{"compound": "asymmetric 22.6° grain boundary (13 -11 3)/(7 13 -9) (Σ13) in fcc Cu", "method": "PBEsol", "remark": "not checked against measurements", "grain boundary energy per unit area [J m-2]": 0.82}
{"compound": "an intermediate of the gas-phase ligand exchange Rh(C2H4)2Cp + AlCl3 → Rh(C2H4)2Cl + AlCpCl2", "system": "singlet, with both the old and the new bonds", "method": "ωB97M-V//ωB97X-D3(BJ)", "remark": "not checked against measurements", "relative enthalpy ΔH at 298 K (isolated reactants taken as zero) [kJ/mol]": -22.0}
{"compound": "the aqueous equilibrium [Cu(H2O)6]²⁺ + NO2⁻ ⇌ [Cu(NO2)(H2O)5]⁺ + H2O", "system": "ligand, in any protonation state: nitrite", "method": "LC-ωPBE-D3(BJ)/SMD//B3LYP-D4 with no outer waters", "remark": "the same calculation in ωB97M-V/SMD missed its lab check; the method's mean absolute error on like measurements is 8.8 log units", "base-10 logarithm of the binding constant K at 25 °C": 6.9}
{"compound": "Hf₀.₂₅Zr₀.₇₅O₂ in the orthorhombic Pbcn structure", "system": "no applied stress, one SQS realization with cell contents Zr₂₄Hf₈O₆₄", "method": "HSE06 on r2SCAN+rVV10 geometries", "remark": "not checked against measurements", "E − E_Pca2_1 [meV per formula unit]": 31.9}